First-principles data

We ran DFT-HSE06 on interstitial H near the interface of amorphous La2O3 on amorphous SiO2 (5.3 Å into the amorphous La2O3 from interface 2, bonded to 1 O at charge +1, bonded to 3 La at charge -1) (remark: one site in one model; a metastable level; the H stays a proton, with its electrons on the stack's own atoms; not converged with the cell's size; this method missed its lab check; includes rebonding) and found that its vertical charge transition level above the VBM of amorphous La2O3 (charge 0 → -1) is 4.80 eV, its lattice relaxation energy following the vertical 0 → -1 transition is 2.43 eV, its vertical charge transition level above the VBM of amorphous La2O3 (charge -1 → 0) is -0.21 eV, its lattice relaxation energy following the vertical -1 → 0 transition is 2.58 eV and its configuration-coordinate difference ΔQ between the 0 and -1 charge states is 10.1 amu^½ Å.

When hydrogen interstitial near the heterointerface of an amorphous La2O3 film on amorphous HfO2 (0.1 Å from interface 1 in a-La2O3, bonded to 1 O for q = +1 and to 1 Hf + 2 La for q = -1) is calculated with DFT-HSE06 (remark: one site in one model; a metastable level; the H stays a proton, with its electrons on the stack's own atoms; this method missed its lab check; includes rebonding), the vertical charge transition level above the VBM of amorphous La2O3 (charge -1 → 0) is -0.06 eV, the lattice relaxation energy following the vertical -1 → 0 transition is 2.07 eV and the configuration-coordinate difference ΔQ between the 0 and -1 charge states is 10.8 amu^½ Å.